Computed values

| formula | space group | method | result |
|---|---|---|---|
| Sr2LaGaO | P4/mmm | r2SCAN+rVV10 | Bader volume averaged over Sr sites 20.2 Å³; Bader volume averaged over La sites 27.1 Å³; Bader volume averaged over Ga sites 46.6 Å³; Bader volume averaged over O sites 14.5 Å³ |
| CaSiP2 | I-42d | r²SCAN | Bader volume averaged over Ca sites 14.7 Å³; Bader volume averaged over Si sites 8.5 Å³; Bader volume averaged over P sites 31.7 Å³ |
| Ti4TaNb2 | P-1 | r²SCAN | Bader volume averaged over Ti sites 14.2 Å³; Bader volume averaged over Ta sites 23.6 Å³; Bader volume averaged over Nb sites 21.1 Å³ |
| KAgCu2Te2 | C2/m | r2SCAN+rVV10 | Bader volume averaged over K sites 22.0 Å³; Bader volume averaged over Ag sites 20.5 Å³; Bader volume averaged over Cu sites 13.6 Å³; Bader volume averaged over Te sites 37.5 Å³ |
| Ca2Pd2Ag | Immm | r²SCAN | Bader volume averaged over Ca sites 14.4 Å³; Bader volume averaged over Pd sites 27.2 Å³; Bader volume averaged over Ag sites 25.9 Å³ |
| Sc2ZrPt | Cmcm | r²SCAN | Bader volume averaged over Sc sites 13.2 Å³; Bader volume averaged over Zr sites 26.9 Å³; Bader volume averaged over Pt sites 32.7 Å³ |
| VCo6Si | P4/mmm | r²SCAN | Bader volume averaged over V sites 9.1 Å³; Bader volume averaged over Co sites 11.0 Å³; Bader volume averaged over Si sites 11.6 Å³ |
| TlIr(SO4)2 | P-3 | r²SCAN | Bader volume averaged over Tl sites 30.2 Å³; Bader volume averaged over Ir sites 13.3 Å³; Bader volume averaged over S sites 3.6 Å³; Bader volume averaged over O sites 14.2 Å³ |
| Sc3Au2Al4 | C2/m | r²SCAN | Bader volume averaged over Sc sites 11.7 Å³; Bader volume averaged over Au sites 32.6 Å³; Bader volume averaged over Al sites 16.4 Å³ |
| Pd7Cu2Zn2 | C2/m | r²SCAN | Bader volume averaged over Pd sites 16.1 Å³; Bader volume averaged over Cu sites 11.3 Å³; Bader volume averaged over Zn sites 10.5 Å³ |
| MgZnV2O6 | Cm | r2SCAN+U | Bader volume averaged over Mg sites 5.0 Å³; Bader volume averaged over Zn sites 10.6 Å³; Bader volume averaged over V sites 8.0 Å³; Bader volume averaged over O sites 16.1 Å³ |
| RbCa2Cl5 | Immm | r2SCAN+rVV10 | Bader volume averaged over Rb sites 28.3 Å³; Bader volume averaged over Ca sites 13.1 Å³; Bader volume averaged over Cl sites 31.5 Å³ |
| UOAt | P4/nmm | r2SCAN+rVV10 | Bader volume averaged over U sites 21.0 Å³; Bader volume averaged over O sites 12.4 Å³; Bader volume averaged over At sites 45.5 Å³ |
| CaAg2RuF8 | P2/m | r²SCAN | Bader volume averaged over Ag sites 19.6 Å³; Bader volume averaged over Ca sites 12.4 Å³; Bader volume averaged over Ru sites 10.8 Å³; Bader volume averaged over F sites 13.7 Å³ |
| τ4-FeAl3Si2 | Pbcn | r²SCAN | Bader volume averaged over Fe sites 21.7 Å³; Bader volume averaged over Al sites 7.5 Å³; Bader volume averaged over Si sites 20.6 Å³ |
| BiMgIn2O6 | R3 | r²SCAN | Bader volume averaged over Bi sites 15.6 Å³; Bader volume averaged over Mg sites 5.0 Å³; Bader volume averaged over In sites 12.1 Å³; Bader volume averaged over O sites 13.9 Å³ |
| GdHg3 | P63/mmc | r²SCAN | Bader volume averaged over Gd sites 18.4 Å³; Bader volume averaged over Hg sites 25.7 Å³ |
| Sr6IrN | C2/m | r2SCAN+rVV10 | Bader volume averaged over Sr sites 36.5 Å³; Bader volume averaged over Ir sites 56.9 Å³; Bader volume averaged over N sites 23.5 Å³ |
| Rh2AgB | R3m | r²SCAN | Bader volume averaged over Rh sites 15.0 Å³; Bader volume averaged over Ag sites 16.4 Å³; Bader volume averaged over B sites 5.9 Å³ |
| ThGa | Pnma | r²SCAN | Bader volume averaged over Th sites 27.7 Å³; Bader volume averaged over Ga sites 24.0 Å³ |
| Sc6Pt2O | P21/c | r²SCAN | Bader volume averaged over Sc sites 13.3 Å³; Bader volume averaged over Pt sites 37.1 Å³; Bader volume averaged over O sites 12.7 Å³ |
| Ta3O6N | Cm | r²SCAN | Bader volume averaged over Ta sites 9.5 Å³; Bader volume averaged over O sites 15.2 Å³; Bader volume averaged over N sites 14.2 Å³ |
| Sc4BiSbSe2 | P2/m | r²SCAN | Bader volume averaged over Sc sites 12.1 Å³; Bader volume averaged over Bi sites 38.0 Å³; Bader volume averaged over Sb sites 37.2 Å³; Bader volume averaged over Se sites 31.1 Å³ |
| Zr8RhPd3 | P4/mmm | r²SCAN | Bader volume averaged over Zr sites 17.5 Å³; Bader volume averaged over Rh sites 23.4 Å³; Bader volume averaged over Pd sites 23.4 Å³ |